cyclo[CH(SiH₂)CHCHCHCH]* on Si-terminated C54-TiSi₂(111)
functional: optB88-vdW//rev-vdW-DF2
remark: the same calculation in rev-vdW-DF2 missed its lab check
energy of formation from SiH₄(g), CH₄(g) and H₂(g): 5.27 eV

adsorbed O atom on O-precovered Ru(0001), precoverage 3.9 × 10¹⁴ cm⁻², cell cross-section 1.02 nm^2
functional: r2SCAN+rVV10//rev-vdW-DF2
remark: the same calculation in rev-vdW-DF2 missed its lab check on clean surfaces
ΔEf [H₂O(g)/H₂(g) reference]: -0.10 eV
change in adsorption energy relative to the clean surface (positive = weaker binding): 0.62 eV

CH₂CH(ads) on C-precovered Rh(111) with an C areal density of 4.0 × 10^14 cm⁻², cell cross-section 1.01 nm^2
functional: optB88-vdW//rev-vdW-DF2
remark: the same calculation in rev-vdW-DF2 missed its lab check on clean surfaces
ΔEf [CH₄(g)/H₂(g) reference]: 1.85 eV
change in adsorption energy relative to the clean surface (positive = weaker binding): 0.22 eV

CH2CNCH adsorbed on Ir(111)
functional: optB88-vdW//rev-vdW-DF2
remark: the same calculation in rev-vdW-DF2 missed its lab check
energy of formation from CH₄(g), NH₃(g) and H₂(g): 3.54 eV